compound	symmetry	case	functional	result
tetragonal CaNb₂Ir₂	#139	-	rSCAN	electronic DOS in a window of about ±0.2 eV centered on the Fermi energy 0.502 states/eV per atom
orthorhombic MgSc₂Ta	#65	-	BEEF-vdW	electronic DOS in a window of about ±0.2 eV centered on the Fermi energy 1.199 states/eV per atom; mean Fermi velocity ⟨v_F⟩ 2.441 10⁵ m/s
cubic AgSn₂	#225	-1.6% (111) biaxial strain	vdW-DF	electronic DOS in a window of about ±0.2 eV centered on the Fermi energy 0.526 states/eV per atom; average in-plane stress (tensile positive) 1.022 GPa
monoclinic Ga₂Al₂N₃As	#8	-	LDA	electronic DOS in a window of about ±0.2 eV centered on the Fermi energy 0.085 states/eV per atom
tetragonal SrLaGa₄	#119	cell parameters taken from SrLaSi₄	rMS-RPBEl	electronic DOS in a window of about ±0.2 eV centered on the Fermi energy 0.728 states/eV per atom
tetragonal La₃AuGa₂	#123	(001) in-plane biaxial strain of -2.25%, no out-of-plane cell relaxation	LDA	electronic DOS in a window of about ±0.2 eV centered on the Fermi energy 0.777 states/eV per atom; E(ε) − E(0) 12.80 meV/atom; average in-plane stress (tensile positive) -3.684 GPa
tetragonal CaCo₂SiSb	#107	(001) in-plane biaxial strain of +2.4%, no out-of-plane cell relaxation	r²SCAN	electronic DOS in a window of about ±0.2 eV centered on the Fermi energy 0.680 states/eV per atom; E(ε) − E(0) 13.92 meV/atom; average in-plane stress (tensile positive) 5.081 GPa
Ta2C	P-31m	-	HSE12s	electronic DOS in a window of about ±0.2 eV centered on the Fermi energy 0.267 states/eV per atom